First-principles data

According to PBEsol, Na2TeO4 [I4/mmm, tetragonal] has a CBM effective mass of 0.48 m_0.

According to optB88-vdW, Ru8Ir [I4/mmm, tetragonal] (remark: doubtful: it includes the strain energy of another functional's geometry) has a ΔHf of 0.08 eV per atom.

At the SevenNet-0 (machine-learned potential) level, SnGaLa [P6/mmm, hexagonal] shows a bulk modulus of 44 GPa.

According to rev-vdW-DF2, SnGeS2Se2 [Cm, monoclinic] (-1% equibiaxial strain in (100)) (remark: doubtful: the gap is so narrow that the bands may be inverted) has a direction-averaged hole mass mh (harmonic mean) of 0.575 m_0.

At the PBEsol level, Al2MgSe4 [Ima2, orthorhombic] (ordered, space group Ima2) shows a volume of 24.6 Å³ per atom.

At the PET-OMat-S (machine-learned potential) level, Fe4Pt3Ni [C2/m] shows a bulk modulus of 174 GPa.

According to TASK, urea phase IV (CH4N2O) has a theoretical electronic band gap of 6.73 eV.

According to SCAN, Pd2Pb [P63/mmc] (remark: doubtful: it includes the strain energy of another functional's geometry) has a ΔHf of -0.22 eV per atom.

According to LDA, C3H5Sb3O8 [Cmc21, orthorhombic] (remark: doubtful: it includes the strain energy of another functional's geometry) has a ΔHf of -0.81 eV per atom.

At the r2SCAN level, Cu3AsSe4 [Pm, monoclinic] (at the lattice parameters of Cu3AsS4) shows a ⟨dNN⟩ of 2.320 Å and a mean distance d_avg of the 4 nearest atoms from the Se site of 2.446 Å.

According to MACE-MPA-0+D3(BJ) (machine-learned potential), LiFeO3 [R-3] (remark: without LO-TO splitting) has a top zone-centre optical mode of 469 cm⁻¹.

At the LDA level, BiLi9Sb2 [Immm, orthorhombic] (+0.75% equibiaxial strain in (001)) shows a direction-averaged hole mass mh (harmonic mean) of 0.263 m_0.

At the PBEsol+DMFT level, Ti2VS2Se4 [P3m1] (on the lattice of Nb2VS2Se4) shows a largest lasting magnetic moment of any d shell in the paramagnetic regime of 0.611 Bohr magnetons, a maximum equal-time d-shell moment of 1.851 Bohr magnetons and a quasiparticle mass enhancement of 1.533.

According to SCAN+rVV10, MnCr2 [C2/m, monoclinic] has an electronic density of states near the Fermi level (within about 0.2 eV) of 1.078 states/eV per atom.

According to r2SCAN, PbHgAg2S2Te2 [C2, monoclinic] (uniaxial strain ∥ [010]: -2%) has a longest Pb–neighbour distance in the first coordination sphere of 2.894 Å and a mean transverse strain ε_trans of 0.852 %.

According to HSE06, SnAs4Se7 [P-3m1] (+2.4% uniaxial strain along [11-20]) has a theoretical direct gap Eg,dir of 0.526 eV.